Computed values

At the r2SCAN meta-GGA level, Al3Au8Y3 (space group C2/m) shows a states at Fermi level with spin-orbit coupling of 0.39 per eV per atom.
At the r²SCAN+rVV10 level, COSCl2 (space group P2_1/c) shows a field gradient Vzz (C) of -2.94 ×10²¹ V/m², a field gradient's asymmetry (C) of 0.41, a field gradient Vzz (O) of -11.8 ×10²¹ V/m², a field gradient's asymmetry (O) of 0.08, a quadrupole coupling size (O) of 7.30 MHz and a highest NQR line (O) of 2.19 MHz.
According to r2SCAN meta-GGA, GaLaC (space group C2/m) has a mean Bader charge (La) of 1.64 e, a mean Bader charge (Ga) of -0.66 e and a mean Bader charge (C) of -0.99 e.
According to r²SCAN+rVV10 shifted to the HSE06 gap, C3H6LiO7P (space group P-1) has an onset of direct absorption at 1 per μm of 4.80 eV, a calculated onset above band gap of 0.09 eV, an onset of direct absorption at 10 per μm of 4.85 eV, a direct absorption at 589 nm of 0.00 per μm and an efficiency of an ideal solar cell 0.5 μm thick by direct absorption of 0.0 %.